Q: What does r2SCAN+rVV10 with HSE06 band edges give for cubic RbCaF3(110) with a tetragonal AlInP2(112) [zincblende (110)] overlayer?
A: The valence offset (film less substrate) is 4.90 eV and the conduction offset (film less substrate) is -1.63 eV.

Task: estimate the r2SCAN+rVV10 result for the Fe(110)–baddeleyite-type HfO2(001) interface (remark: this method failed a lab check: a work of adhesion's change between two substrates).
Answer: work of separation 1.88 J/m², work of adhesion (at most twice the metal's surface energy) 1.88 J/m² and contact angle 110 degrees

Task: estimate the dielectric-dependent PBE0 result for a GaN channel with an a-Zr0.9Sc0.1O1.19N0.51 dielectric (remark: a learned potential made the glass).
Answer: computed insulator gap 3.876 eV

Q: What does r2SCAN+rVV10 with HSE06 band edges give for monoclinic Ta2O5(100) with a trigonal SrSb2O6(10-11) overlayer?
A: The valence offset (film less substrate) is -0.73 eV and the conduction offset (film less substrate) is -0.56 eV.

Q: What does r2SCAN+rVV10 give for trigonal GeO2(10-10)/ML WS2 (remark: this method missed its lab check)?
A: The static permittivity of the film's bulk crystal along the normal is 6.02 and the electronic permittivity of the film's bulk crystal along the normal is 2.99.

Q: What does r2SCAN+rVV10 with HSE06 band edges give for phase III KNO3(11-20) with a tetragonal Ga2AsP(100) [zincblende (110)] overlayer?
A: The valence offset (film less substrate) is 3.77 eV and the conduction offset (film less substrate) is 0.47 eV.

Task: estimate the a dielectric-dependent hybrid with spin–orbit coupling result for SrSnO3/BaGe0.75Ti0.25O3 (substrate: BaGe0.75Ti0.25O3(001)).
Answer: hole barrier from the first layer into the second -0.869 eV, computed first layer's gap 4.619 eV and computed second layer's gap 3.231 eV

Q: What does r2SCAN+rVV10 give for cubic LaSn3(110)/orthorhombic P2O5(100)?
A: The shortest distance across is 2.56 Å and the interface dipole is 0.25 eV.

Q: What does r2SCAN+rVV10 give for tetragonal BaTiO3(110)/tetragonal InGaP2(100) [zincblende (110)]?
A: The work of separation is 1.18 J/m², the shortest distance across is 1.97 Å and the interface dipole is -2.00 eV.

Task: estimate the r2SCAN+rVV10 with HSE06 band edges result for orthorhombic MoO3(100) with a L12 Ni3Si(100) overlayer (remark: this method failed a lab check: a barrier's change between two metals on one substrate).
Answer: electron barrier 0.22 eV and hole barrier 2.98 eV

Task: estimate the r2SCAN+rVV10 result for I4/mcm Co2B(101) on Amm2 BaTiO3(100) (remark: this method failed a lab check: work of separation).
Answer: work of separation 2.09 J/m²

Task: estimate the r²SCAN result for La in place of Ni at the interface of NiSi(001) on Si(001) (1.12×10¹⁴ per cm²) (remark: another sort of site lies lower; an idealized interface; this method failed its lab check).
Answer: shift of the electron barrier (doped less clean) -0.22 eV

Task: estimate the a dielectric-dependent hybrid with spin–orbit coupling result for β-Ga1.25Al0.75O3/β-Al1.5In0.25Ga0.25O3 (substrate: β-Ga1.25Al0.75O3(010)) (remark: this method failed a lab check: barrier for holes).
Answer: hole barrier from the first layer into the second 0.209 eV

Q: What does dielectric-dependent PBE0 give for a 4H-SiC channel with an a-B0.8Hf0.2O1.6 dielectric (remark: a learned potential made the glass)?
A: The computed insulator gap is 9.036 eV.

Task: estimate the r²SCAN result for Ni3Ru/a-HfO2 (remark: a learned potential made the glass; this method failed a lab check: effective work function on HfO₂).
Answer: effective work function 4.300 eV

Q: What does r2SCAN+rVV10 give for hexagonal CdSe(11-20)/HfO2(010) (Pbca)?
A: The work of separation is 0.97 J/m², the shortest distance across is 2.22 Å and the interface dipole is -0.12 eV.

Task: estimate the r2SCAN with HSE06 band edges result for MgB2 on ZnO(10-10) (remark: this method failed its lab check).
Answer: electron barrier -0.05 eV and hole barrier 2.55 eV

Task: estimate the r²SCAN result for largely disordered IrY/a-HfO2 (remark: a learned potential made the glass).
Answer: work function of the parted electrode 3.055 eV and unrelaxed work of separation 4.443 J/m²

Task: estimate the r2SCAN+rVV10 result for the Ag(001)–NiGe(011) interface.
Answer: work of separation 1.94 J/m², work of adhesion (at most twice the metal's surface energy) 1.94 J/m², contact angle 60 degrees and spacing 1.64 Å

Task: estimate the r²SCAN result for Ge substituting for Ga at the TiN(111)/GaN(10-10) interface (3.03×10¹⁴/cm²) (remark: a nearly equal site gives another shift; a lone dopant may differ; an idealized interface; this method failed its lab check on Si and Ge).
Answer: electron barrier 0.37 eV and hole barrier 1.98 eV

Q: What does r2SCAN+rVV10 give for Ia-3 Lu2O3(100) on Cmcm Gd3NbO7(010)?
A: The work of separation is 1.16 J/m², the shortest distance across is 2.09 Å and the interface dipole is 0.09 eV.

Q: What does r2SCAN+rVV10 give for the Ca(111)–AlN(11−20) interface (remark: this method failed its lab check)?
A: The work of separation is 2.05 J/m², the work of adhesion (at most twice the metal's surface energy) is 1.12 J/m² and the contact angle is 0 degrees.

Task: estimate the HSE result for interstitial F at the C49-TiSi2(131)/Si(111) interface (1.3×10¹⁴/cm²) (remark: another sort of site lies lower; a lone dopant may differ; an idealized interface; the same calculation in r2SCAN failed its lab check).
Answer: segregation energy (from the interior of Si) -1.58 eV, segregation energy (from the interior of C49-TiSi2) -3.93 eV, partition energy (inside C49-TiSi2 less inside Si) 2.35 eV and shift of the electron barrier (doped less clean) -0.17 eV

Task: estimate the r2SCAN with HSE06 band edges result for ErSi on Si(110), with segregated Te (remark: this method failed its lab check; 4f levels left out).
Answer: electron barrier 0.51 eV and hole barrier 0.61 eV

Q: What does r2SCAN+rVV10 with HSE06 band edges give for orthorhombic BaGeO3(001) with a rhombohedral GaF3(11-20) overlayer?
A: The valence offset (film less substrate) is -3.10 eV and the conduction offset (film less substrate) is -0.84 eV.

Q: What does r2SCAN with HSE06 band edges give for AuCu3/3C-SiC(001) (remark: this method failed its lab check)?
A: The electron barrier is 0.61 eV and the hole barrier is 1.61 eV.

Q: What does r2SCAN with HSE06 band edges give for Hf3Ir/a-SiO2 (remark: a learned potential made the glass; doubtful)?
A: The hole barrier is 5.597 eV.

Task: estimate the r2SCAN+rVV10 with HSE06 band edges result for tetragonal Ba2OTe(001) with a X1-La2SiO5(100) overlayer.
Answer: valence offset (film less substrate) -2.55 eV and conduction offset (film less substrate) 1.28 eV

Task: estimate the HSE06 with r2SCAN's spin-orbit shift result for phosphorene on MoSSe.
Answer: computed lower sheet's gap 1.938 eV and computed upper sheet's gap 1.554 eV

Task: estimate the r2SCAN with HSE06 band edges result for Ti3Ir on F-terminated diamond(001) (remark: this method failed its lab check).
Answer: electron barrier 0.31 eV and hole barrier 4.99 eV

Q: What does r2SCAN+rVV10 give for cubic PdCu3(111)/trigonal Ni2In3(10-10)?
A: The work of separation is 2.91 J/m², the shortest distance across is 2.41 Å and the contact potential is 0.63 eV.

Q: What does r2SCAN+rVV10 give for wurtzite-derived Zn2PN3(100)/orthorhombic AlGaN2(100) [wurtzite (11-20)]?
A: The work of separation is 4.05 J/m², the shortest distance across is 1.94 Å and the interface dipole is -0.62 eV.